As on Ga's site near the interface of pseudomorphic In0.5Ga0.5As on InP(001), 8.1 Å into the In0.5Ga0.5As from interface 1, at a site bonded to 4 As | HISS (remark: one site in one model; the same calculation in HSE06 missed its lab check) | E_t − E_v (+2/+1), In0.5Ga0.5As: 0.32 eV | E_t − E_v (+1/0), In0.5Ga0.5As: 0.63 eV
an In vacancy near the interface of Al2O3 on cation-terminated In0.5Ga0.5As(001), 9.3 Å into the In0.5Ga0.5As from interface 2, the lower cation-terminated (001) face of In0.5Ga0.5As against Al2O3, at a site bonded to 4 As | HSE (remark: one site in one model; the defect moves or rebonds away from this site; this method missed its lab check) | E_t − E_v (+3/+1), In0.5Ga0.5As: 0.11 eV | (+3/+1) charge transition level below the CBM of In0.5Ga0.5As: 0.41 eV | (+3/+1) charge transition level above the VBM of amorphous Al2O3: 1.98 eV | depth of the (+3/+1) defect level below the conduction band edge of amorphous Al2O3: 3.46 eV | E_t − E_v (+1/-2), In0.5Ga0.5As: 0.43 eV | (+1/-2) charge transition level below the CBM of In0.5Ga0.5As: 0.09 eV